Compound & Space group & System & Theory & Remark & Result \\
\hline
4H-SiC & - & complex of a vanadium dopant on a Si site and a native C interstitial, 4H polytype, charge +1, spin 1, on the quasi-cubic site of Si, about C3v symmetry, nucleus: V with 5 C at 1.75 to 2.24 Å and 3 Si at 2.58 Å, part of the defect and with the most spin & r2SCAN on HSE06 geometries & not checked against measurements; the ground state is unsure & ⁵¹V nuclear quadrupole coupling constant (NQCC) 7.85 MHz \\
bare Ir(111) & - & band of the C-O stretch of CO bonded to three Ir (one mode per cell) at the reacting site after the step CoCp(CO)2 → Co(C5H5)(CO)* + CO*, 1.0 nm² cell & GGA-PBEsol & not checked against measurements; the product may have lower forms & IR intensity per cell with the field normal to the surface 38 km/mol \\
zincblende ZnS & F-43m & P dopant on a S site, μ_tot(q = +2) = 1 μB, μ_tot(q = +1) = 0 μB & r²SCAN & one charge is never the lowest (negative U); the spin is unsure; one charge would lose its carrier to a band; this method missed its lab check & E(+2/+1) - E_VBM -0.34 eV; E_CBM - E(+2/+1) 3.05 eV \\
H-covered Ge(001)-2×1 & - & neutral Se atom on Ge's site, 1.28 nm² cell & HSE06-D3(BJ)//r2SCAN+rVV10 & r2SCAN+rVV10 missed its lab check & energy of the atom in the second layer relative to the ninth layer -0.41 eV; segregation energy from the ninth to the third atomic layer (between the dimer rows), negative if favourable -0.22 eV; segregation energy from the ninth to the fourth atomic layer (between the dimer rows), negative if favourable -0.06 eV; segregation energy to the 4th atomic layer from the 9th, under a dimer row (negative = energetically favored) 0.10 eV; ΔE_seg (L9 → L6), <0 favourable 0.00 eV \\
O-vacancy defect near the interface between GeO2 and Ge(001) & - & layer: amorphous GeO2, distance from interface 1: 0.4 Å, bonded atoms: 2 Ge & r²SCAN & one site in one model; the same calculation in HSE06 missed its lab check & U_eff (q = 0) 1.26 eV; U_eff (q = -1) -0.28 eV \\
bare Nb(110) & - & ordered monolayer of the thiol C10H5F17S (R-SH → RS* + ½ H2, R = 1H,1H,2H,2H-perfluorodecyl), 2.61 molecules per nm², 1 per cell & optB88-vdW on rev-vdW-DF2 geometries & not checked against measurements; noisy by about 0.05 eV & work function Φ of the uncoated substrate 4.71 eV \\
wurtzite AlN & P63mc & O on N's site next to Si on Al's site, charge -1, spin 1/2, about Cs symmetry, nucleus: Si with 3 N at 1.83 to 1.96 Å, part of the defect and with the most spin & r2SCAN on HSE06 geometries & the isotropic part lacks core polarization & ²⁹Si Fermi contact term 136 MHz; ²⁹Si anisotropic HFCC A_aniso (A∥ = A_iso + 2A_aniso) -26.6 MHz \\
a-InGaZnO (In:Ga:Zn = 5:1:3) & - & O atom (bonded to 2 In and 2 Zn; 3.69 Å from the defect) at interstitial H (charge -1; as a hydroxyl; nearest metals Ga at 2.3 Å, Zn at 2.4 Å, In at 2.7 Å, Zn at 2.8 Å and In at 2.9 Å) & LAK on r2SCAN geometries & such values missed their lab check; a learned potential made the glass; it may ionize in a larger cell; metals trap two of the electrons, and in HSE06 such forms are almost never as stable as charge +1; includes a lasting rearrangement of the glass & ¹⁷O C_Q 2.34 MHz \\
HI* → H* + I* on Si-terminated tetragonal WSi2(112) with 6.4 I/nm² precoverage & - & A = 1.24 nm² & r2SCAN+rVV10//rev-vdW-DF2 & the same calculation in rev-vdW-DF2 missed its lab check on clean surfaces' barriers; the surface itself rearranges & energy barrier for the surface reaction from the adsorbed initial state 0.65 eV; reverse barrier height, Eb,rev, from products at infinite separation on the surface 1.68 eV; saddle-point energy with respect to the gaseous reactant 0.34 eV; ΔEa,app (covered − clean), with gas-phase reference states 0.72 eV \\
second transition state in the aqueous cleavage of the Si-O bond of SiF3-OTi(OH)3 (a cluster model of a silicate of Ti) by HF & - & 3 further explicit waters, etchant at 1 mol/L, associative path; at this point: 2 H transfers & ωB97M-V/SMD//B3LYP-D4 & - & WBI(Si–O_leaving) 0.72; IAO atomic charge at the Si centre 2.04 e; IAO partial charge of the leaving oxygen atom -0.94 e \\
dimerized Si(100)-(2×1) with one terminal Si-H bond per dimer atom & - & etch step (*Si)2(*SiH)Si• + FNO(g) → (*Si)2(*SiH)SiF + NO(g) (the dangling bond taking F from FNO), in-plane cell area of 1.18 nm² & HSE06-D3(BJ)//r2SCAN+rVV10 & not checked against measurements; other bonds change too & ΔE_rxn with reactants and products at infinite separation -3.00 eV; energy of the adsorbed products relative to the separated reactants -4.46 eV; desorption energy of the gas-phase product 1.46 eV \\
gas-phase dissociative electron attachment e⁻ + MnCp(CO)2(NCMe) → MnCp(CO)2⁻ + MeCN & - & NCMe: acetonitrile & B2GP-PLYP-D3(BJ)//ωB97X-D3(BJ) & not checked against measurements; the double hybrid and the other functionals disagree; spin-contaminated & thermodynamic energy threshold E_thr at 0 K 1.08 eV \\
beta-Si3N4 & - & complex of a Si antisite on the N site and a Ti dopant on a Si site, charge 0, spin 1/2, on the N site with 3 Si at a mean 1.73 Å, about Cs symmetry, nucleus: Si with 3 N at 1.73 to 1.82 Å and 1 Ti at 2.32 Å, 2.32 Å from the atom with the most spin & r2SCAN on HSE06 geometries & - & spin-up minus spin-down electron count in the atom's Voronoi cell 0.032 electrons \\
amorphous In-Zn mixed oxide with a molar In-to-Zn ratio of 2:1 & - & 13 non-hydroxyl O atoms (those within 4 Å of the defect) at interstitial H (charge +1; as a hydroxyl; nearest metals Zn at 2.4 Å, In at 2.6 Å, In at 2.8 Å, In at 2.9 Å and In at 3.0 Å) & r²SCAN & not checked against measurements; a learned potential made the glass; the structure isn't a minimum in HSE06; without the cell's charged background, about 0.2 eV higher per unit of positive charge & initial-state contribution to the mean oxygen 1s binding-energy shift from the same atoms in the absence of the defect 0.07 eV \\
amorphous Ga-Zn oxide (Ga:Zn = 1:5) & - & Zn atom (bonded to 4 O at 1.93 to 1.99 Å) (the higher in coupling of 2 such), defect-free, quenched sample 4 & LAK on r2SCAN geometries & such values missed their lab check; a learned potential made the glass & ⁶⁷Zn quadrupolar coupling constant C_Q 22.4 MHz \\
bromellite (BeO) & - & Pt dopant on a Be site & r2SCAN with HSE06 band edges & spin-orbit coupling matters here, and is left out; less sure for a partly filled d or f shell; the host's gap may be too narrow & E(+1/0) - E_VBM 3.55 eV; E_CBM - E(+1/0) 6.02 eV; E(0/−1) - E_VBM 4.77 eV; E_CBM - E(0/−1) 4.79 eV; E(−1/−2) - E_VBM 5.89 eV; E_CBM - E(−1/−2) 3.67 eV \\